[DFT-r2SCAN] O vacancy near the interface of a ZrO2 and SiO2 bilayer on Si(001), ZrO2 outermost, 3.7 Å into amorphous ZrO2 from interface 3 (the second SiO2/ZrO2 interface), site bonded to 3 Zr (remark: one site in one model; shallow levels aren't counted): stable charge with the Fermi level at the VBM of Si = 1 e, stable charge with the Fermi level at the CBM of Si = 0.00 e